InGaZnO4 in the amorphous phase, O atom (bonded to 3 In; 1.81 Å from the defect) at interstitial H (charge +1; as a hydroxyl; nearest metals Ga at 2.4 Å, In at 2.5 Å, In at 2.7 Å, In at 2.9 Å and In at 3.0 Å)
functional: HSE06 on r2SCAN geometries
remark: such values missed their lab check; a learned potential made the glass
¹⁷O quadrupole coupling constant (C_Q): 4.13 MHz